When a neutral vacant Te site (site 3 of 5) in ordered W0.75Mo0.25S0.75Te1.25 (space group P1) (24-atom cell, from the pure elements) is calculated with SevenNet-0 (machine-learned potential) (remark: doubtful: it includes the strain energy of another functional's geometry), the formation energy is 2.08 eV.
When intermetallic Ba5Ag2Sn (space group Fmmm) is calculated with HSEsol, the near-Fermi-level density of states (DOS, window half-width ≈ 0.4 eV) is 0.754 states/eV per atom.